formula, system, theory, remark, result
a-SiO2 (4.1 OH/nm²), "band of the antisymmetric Si-O stretch of OH bonded to Si (mixed with the Si-O stretch of O bonded to Hf and Si; 2 modes per cell) at the reacting site before the step O-H* + (O)2Hf(NEtMe)2* → (O)3Hf(NEtMe)* + HNEtMe (earlier: Hf(NEtMe)4 binds at O-H and loses NEtMe as HNEtMe, then the grafted group loses NEtMe as HNEtMe to another O-H), 1.5 nm² supercell", rev-vdW-DF2, "not checked against measurements; one small patch, and a learned potential made the glass", I_IR per cell (E ⊥ surface) 320 km/mol
otherwise H-passivated (110) surface of Si, "band of the symmetric C-H stretch of CH3 bonded to Si (one mode per cell) at the reacting site after the step SiH3CH3(g) → SiH2CH3* + H* (at two bonded surface atoms (bare Ge and bare Ge)), 1.3 nm² supercell", rev-vdW-DF2, not checked against measurements; the product may have lower forms, I_IR per cell (E ⊥ surface) 1.7 km/mol
β-Si3N4(0001) with NH2 and NH coverages of 6.0 and 6.0 nm⁻², "band of the Hf-N stretch of NH2 bonded to Hf (one mode per cell) at the reacting site before the step N-HfCl2(NH2)* + NH3 → N-HfCl(NH2)2* + HCl (earlier: HfCl4 binds at N-H and loses Cl as HCl, then NH3 replaces the grafted group's Cl with NH2, releasing HCl), 1.5 nm² supercell", r2SCAN+rVV10, "not checked against measurements; less sure, as it couples to atoms that were held", I_IR per cell (E ⊥ surface) 1.1 km/mol
otherwise clean Si0.75Ge0.25(001)-2×1, "band of the bend of SiH bonded to three Si (mixed with the bend of SiH bonded to Ge and two Si; 2 modes per cell) at the reacting site before the step H* + H* → H2(g) (at the two atoms of one dimer (Si-H and Si-H)), 2.4 nm² supercell", PBEsol, "not checked against measurements; rough, from few k-points", in-plane IR intensity per cell (x + y) 1100 km/mol
"NH2/OH/NH-terminated amorphous Si2N2O (1.7, 3.4 and 3.4 groups/nm², respectively)", "band of the O-H stretch of OH bonded to Si (one mode per cell), 1.2 nm² supercell", PBEsol, "not checked against measurements; one small patch, and a learned potential made the glass; rough, from few k-points", in-plane IR intensity per cell (x + y) 210 km/mol
a-InGaZnO4 (6.9 OH/nm²), "band of the rock of CH3 bonded to C (mixed with the C-C stretch of CH3 bonded to C; the lower in wavenumber of 2 such; one mode per cell) at the reacting site before the step O-H* + O-SiH2(NEt2)* → (O)2SiH2* + HNEt2 (earlier: SiH2(NEt2)2 binds at O-H and loses NEt2 as HNEt2), 1.2 nm² supercell", PBEsol, "not checked against measurements; one small patch, and a learned potential made the glass", I_IR per cell (E ⊥ surface) 0.5 km/mol
hydroxylated (-111) face of monoclinic-phase HfO2 with singly coordinated OH at 2.3 nm⁻² and bridging OH at 2.3 nm⁻², "band of the symmetric S-O stretch of O bonded to Hf and S (mixed with the skeletal bend at S bonded to C and three O; one mode per cell) at the reacting site after the step OH* + MeSO3H → O3SMe* + H2O, 1.3 nm² supercell", rev-vdW-DF2, not checked against measurements; the product may have lower forms, I_IR per cell (E ⊥ surface) 170 km/mol
Mo(110) (clean), "band of the bend of CH bonded to two C and Co (mixed with the C-C stretch of CH bonded to two C and Co; the 4th highest in wavenumber of 6 such; 2 modes per cell) at the reacting site after the step CoCp(CO)2 → Co(C5H5)(CO)* + CO*, 1.1 nm² supercell", rev-vdW-DF2, not checked against measurements; the product may have lower forms, I_IR per cell (E ⊥ surface) 0.7 km/mol
AlN(10-10) with OH and H coadsorbed one per site on all first-layer Al and N atoms respectively, "band of the symmetric Si-C stretch of CH3 bonded to Si (one mode per cell) at the reacting site after the step O-H* + SiMe3(NMe2) → O-SiMe3* + HNMe2, 0.9 nm² supercell", r2SCAN+rVV10, not checked against measurements; the product may have lower forms, I_IR per cell (E ⊥ surface) 0.5 km/mol
Ru(0001) (clean), "band of the C-O stretch of CO bonded to Ru (one mode per cell) at the reacting site after the step Ni(CO)4 → Ni(CO)3* + CO*, 1.0 nm² supercell", PBEsol, not checked against measurements; the product may have lower forms, I_IR per cell (E ⊥ surface) 86 km/mol
Cu(100) (clean), "band of the Cu-O stretch of O bonded to Cu and Mo (one mode per cell) at the reacting site after the step MoO2Cl2 → MoO2Cl* + Cl*, 1.0 nm² supercell", r2SCAN+rVV10, not checked against measurements; the product may have lower forms, I_IR per cell (E ⊥ surface) 0.8 km/mol
Ir(111) (clean), "band of the C-H stretch of CH3 bonded to N (the 3rd highest in wavenumber of 3 such; one mode per cell) at the reacting site before the step NMe2* + H* → HNMe2 (earlier: HNMe2 dissociates at a bond to H), 1.0 nm² supercell", PBEsol, not checked against measurements, I_IR per cell (E ⊥ surface) 4.5 km/mol
"bare Ge(100), with buckled dimers (p(2×2))", "band of the C-C stretch of CH3 bonded to C (mixed with the N-C stretch of CH2 bonded to C and N; the 3rd highest in wavenumber of 3 such; one mode per cell) at the reacting site after the step Hf(NEtMe)4 → Hf(NEtMe)3* + NEtMe*, 1.3 nm² cell", r2SCAN+rVV10, not checked against measurements; the product may have lower forms, I_IR per cell (E ⊥ surface) 2.0 km/mol